Compound & System & Functional & Selectivity \\
\hline
SiO$_2$ with ATO topology at 264 K and 3.5 bar & 10% Kr, balance Ar & VASP (rev-vdW-DF2) & 13.8 \\